Computed values

[MACE-MPA-0 (machine-learned potential)] cubic AgSe (silver selenide) (#216), (110) slab, 6.3 Å slab: specific surface energy = 0.19 J/m^2
[rSCAN] hexagonal HfSe (hafnium selenide) (#187), (11-20) slab, 8.7 Å slab (remark: doubtful: it includes the strain energy of another functional's geometry): specific surface energy = 1.57 J/m^2
[GGA-PBE] rock-salt AgCl (Fm-3m), (001) surface, 13.6 Å film (remark: doubtful: it includes the strain energy of another functional's geometry): specific surface energy = 0.10 J/m^2
[GGA-PBE] rhombohedral InGaO3 (indium gallium oxide) (#148), (0001) slab, 14.3 Å slab: specific surface energy = 1.01 J/m^2
[GGA-PBEsol] zinc-blende ZnS (F-43m), (110) surface, 3.8 Å film: specific surface energy = 0.43 J/m^2
[GGA-PBEsol] monoclinic Tl2PbSnTe4 (thallium lead tin telluride) (#12), (100) slab, 7.4 Å slab: specific surface energy = 0.35 J/m^2
[MACE-MPA-0 (machine-learned potential)] GaP (gallium phosphide), (110) slab, 3.8 Å slab: specific surface energy = 0.67 J/m^2 [measured: surface energy 1.5 J/m² (single crystal, (110) face, indentation bend fracture)]
[GGA-PBE] rock-salt PbSe (Fm-3m), (110) surface, 6.6 Å film: specific surface energy = 0.50 J/m^2